Cu3Al4 (space group R3m), (11-20)-oriented surface, 6.8-Å-thick slab / HSE06 / work function 4.23 eV
α-TiAu, (100)-oriented surface, 9.9-Å-thick slab / r2SCAN / work function 3.74 eV
Bi2Sb2S3Te3, neutral antisite Bi on the Te sublattice (next to 2 Bi and 1 Sb) in a sheet, 20-atom supercell / PBEsol (remark: doubtful) / work function 5.07 eV
LaScZn2 (space group P4/mmm), (110) surface, 7.3 Å film / HSE12s / work function 3.40 eV
Nb3MoAl2C2 (space group P3m1), (11-20)-oriented surface, 6.1-Å-thick slab / PBEsol / work function 3.73 eV
Ba2Mg2ScBi4 (space group C2/m), (001) surface, 21.6 Å film / LDA / work function 2.31 eV
Mg5Pt3 (space group I4/mcm), (101)-oriented surface, 11.7-Å-thick slab / HSE12s / work function 3.64 eV
scandium monotelluride (ScTe) (space group P63/mmc), (11-20)-oriented surface, 8.1-Å-thick slab / HSE06 / work function 3.45 eV
YNi4As2 (space group P42/mnm), (001)-oriented surface, 5.6-Å-thick slab / HSE06 / work function 4.13 eV
Hf2GaC (space group P63/mmc), (11-20)-oriented surface, 8.1-Å-thick slab / r2SCAN+SOC / work function 3.19 eV
AgCu2 (space group P3112), (11-20)-oriented surface, 8.4-Å-thick slab / r2SCAN / work function 4.38 eV
Rh6Al2B (space group Fm-3m), (111)-oriented surface, 13.5-Å-thick slab / PBEsol / work function 5.01 eV
Bi2Sb2Te3 (space group R-3m), (11-20)-oriented surface, 4.4-Å-thick slab / r2SCAN / work function 4.26 eV
MgNi5, film, in (010) orientation,, ~11 Å thick / PBEsol / work function 4.92 eV
Ni3In4 (space group C2/m), (001)-oriented surface, 4.9-Å-thick slab / BLYP / work function 3.60 eV
Ga3Bi (space group P63/mmc), (0001)-oriented surface, 11.5-Å-thick slab / LDA / work function 4.35 eV
Au2SiTe4, film, in (101) orientation,, ~10 Å thick, indexed on the ordered crystal's axes, outermost Te replaced by S / MVS / work function 5.62 eV
NbAu2 (space group P6/mmm), (11-20) surface, 9.2 Å film / r2SCAN+SOC / work function 5.08 eV
SbTeBr (space group P3m1), 2D sheet, thickness of 5 layers / r2SCAN+D3(BJ) (remark: doubtful) / work function 6.47 eV
Ag2Cu7 (space group I4/mmm), (101)-oriented surface, 10.9-Å-thick slab / LDA / work function 4.75 eV
Ba3Ga2 (space group C2/c), (110)-oriented surface, 18.4-Å-thick slab / HSE06 / work function 2.20 eV
Ti2V2W3 (space group R-3m), (10-11)-oriented surface, 3.7-Å-thick slab / HSE06 / work function 3.58 eV
Sr2Ca (space group I4/mmm), (110)-oriented surface, 11.6-Å-thick slab / PBEsol / work function 2.58 eV
YSc2Ni3 (space group P4/mmm), (110)-oriented surface, 9.0-Å-thick slab / HSE06 / work function 3.29 eV